Computed values

barium zinc oxysulfide (No. 63), mobile electrons / r²SCAN with spin–orbit coupling / (PF/τ)_max (300 K) 3.5 ×10¹⁰ W/(m K² s) / (PF/τ)_max (600 K) 12 ×10¹⁰ W/(m K² s) / (PF/τ)_max (900 K) 24 ×10¹⁰ W/(m K² s)
CeZnPO (No. 166), T/K = 600 / r²SCAN / lattice component of thermal conductivity (κl) 3.6 W m-1 K-1 / lattice thermal conductivity κl in the absence of isotopic disorder 3.7 W m-1 K-1 / polycrystalline lattice thermal conductivity (100 nm grain size) 2.5 W m-1 K-1 / phonon thermal diffusivity Dph 1.6 mm²/s / constant-volume heat capacity 2.25 MJ/(m³ K) / heat-capacity-weighted anharmonic linewidth-to-frequency ratio in percent 5.4
LuPt2B (No. 180) / r²SCAN with spin–orbit coupling (remark: The undoped crystal's own electrons and holes change the coefficient by 10 μV/K or more up to 10²¹ per cm³ at 300 K, up to 10²¹ at 600 K and up to 10²¹ at 900 K, and the second set's often at heavier doping and lower temperature too. Those values, of which some even have their sign reversed, hang on the overlap, and on giving electrons and holes the same relaxation time. r2SCAN can close a real gap. HSE06 gives these bands no gap) / intrinsic Seebeck coefficient along the a axis at 300 K 38 uV/K / intrinsic Seebeck coefficient along the a axis at 600 K 37 uV/K / intrinsic Seebeck coefficient along the a axis at 900 K 16 uV/K / Seebeck coefficient Sc of the undoped material at 300 K -20 uV/K / Seebeck coefficient Sc of the undoped material at 600 K -32 uV/K / Seebeck coefficient Sc of the undoped material at 900 K -40 uV/K
hexagonal perovskite Ba5Ta4O15, positive charge carriers (holes) / HSE06 with spin–orbit coupling / thermoelectric power (TEP) at 300 K with doping of 1e+18 per cubic centimetre 598 uV/K / thermoelectric power (TEP) at 300 K with doping of 1e+19 per cubic centimetre 401 uV/K / thermoelectric power (TEP) at 300 K with doping of 1e+20 per cubic centimetre 218 uV/K / thermoelectric power (TEP) at 300 K with doping of 1e+21 per cubic centimetre 100 uV/K
BaCr2O4 (No. 59), T/K = 300 / r²SCAN+U / lattice contribution to the thermal conductivity along a within one grain of size 100 nm 14 W m-1 K-1 / lattice thermal conductivity along the b axis within a single 100 nm grain 4.0 W m-1 K-1 / lattice thermal conductivity along the c axis within a single 100 nm grain 15 W m-1 K-1
Tm6UO12 (No. 148) / r²SCAN / one-dimensional r.m.s. amplitude of vibration of thulium atoms at 298 K 0.065 Å / one-dimensional r.m.s. amplitude of vibration of uranium atoms at 298 K 0.053 Å / one-dimensional r.m.s. amplitude of vibration of oxygen atoms at 298 K 0.081 Å
Ca3GeSe4 (No. 25) / r²SCAN+rVV10 / phonon contribution to the Helmholtz free energy (T = 50 K) 26 meV/atom / phonon contribution to the Helmholtz free energy (T = 100 K) 21 meV/atom / phonon contribution to the Helmholtz free energy (T = 200 K) 0.0 meV/atom / phonon contribution to the Helmholtz free energy (T = 298 K) -34 meV/atom / phonon contribution to the Helmholtz free energy (T = 600 K) -179 meV/atom / phonon contribution to the Helmholtz free energy (T = 1000 K) -431 meV/atom
CaLaBiTe (No. 160) / HSE06 with spin–orbit coupling / ni(300 K) 5.7e+17 cm^-3 / ni(600 K) 6.8e+18 cm^-3 / ni(900 K) 2.1e+19 cm^-3
Bi4O4Se3 (No. 38), mobile electrons / r²SCAN with spin–orbit coupling (remark: The undoped crystal's own electrons and holes change the coefficient by 10 μV/K or more up to 10¹⁹ per cm³ at 600 K and up to 10²⁰ at 900 K, and the second set's often at heavier doping and lower temperature too. Those values, of which some even have their sign reversed, hang on the gap, and on giving electrons and holes the same relaxation time. r2SCAN usually makes a gap too narrow. HSE06 gives these bands a gap of 0.71 eV) / thermoelectric power (TEP) at 300 K with doping of 1e+18 per cubic centimetre -480 uV/K / thermoelectric power (TEP) at 300 K with doping of 1e+19 per cubic centimetre -286 uV/K / thermoelectric power (TEP) at 300 K with doping of 1e+20 per cubic centimetre -112 uV/K / thermoelectric power (TEP) at 300 K with doping of 1e+21 per cubic centimetre -37 uV/K
Al2WO6 (No. 136) / r²SCAN / static dielectric constant ε0 19.4
Cu2MgF6 (Pnnm) / r²SCAN / rms vibrational amplitude of Cu in the a direction at 298 K 0.101 Å / rms vibrational amplitude of Cu in the b direction at 298 K 0.093 Å / 298 K rms displacement ⟨u_c²⟩^(1/2) of copper atoms 0.078 Å / rms vibrational amplitude of Mg in the a direction at 298 K 0.106 Å / rms vibrational amplitude of Mg in the b direction at 298 K 0.088 Å / 298 K rms displacement ⟨u_c²⟩^(1/2) of magnesium atoms 0.083 Å
CaSnO2S (No. 99) / r²SCAN / largest phonon frequency in the Brillouin zone 728 cm⁻¹ / frequency of the highest longitudinal optical (LO) mode at the Γ point 680 cm⁻¹ / phonon band centre 297 cm⁻¹ / Debye temperature from the mean phonon frequency 570 K / largest phonon DOS gap 0 cm⁻¹ / vibrational energy at 0 K 55.3 meV/atom
PdRuF6 (No. 148) / r²SCAN and HSE06 / static dielectric constant ε0 5.7
BaMnSiSe4 (No. 11), T/K = 300 / r²SCAN+rVV10 / κL along a 0.72 W m-1 K-1 / κL along b 1.1 W m-1 K-1 / lattice thermal conductivity along the c axis 0.69 W m-1 K-1
DyCrO3 (Pnma) / r²SCAN+U / rms vibrational amplitude of O in the a direction at 298 K 0.069 Å / rms vibrational amplitude of O in the b direction at 298 K 0.072 Å / 298 K rms displacement ⟨u_c²⟩^(1/2) of oxygen atoms 0.070 Å
HoBi2O4Br (No. 123) / r²SCAN / position of the strongest infrared absorption band 269 cm⁻¹ / absolute infrared intensity of the most intense band 4401 km/mol / sum of IR intensities 6926 km/mol / highest longitudinal-optic (LO) polar mode frequency 542 cm⁻¹